Calculated properties

We ran DFT-PBEsol on Y4HfZrZn6 (space group C2/m) and found that its bulk modulus K is 80 GPa.
When Zn3CaO4 (space group #38) is calculated with rigid-ion Morse (force field), the bulk modulus K is 110 GPa.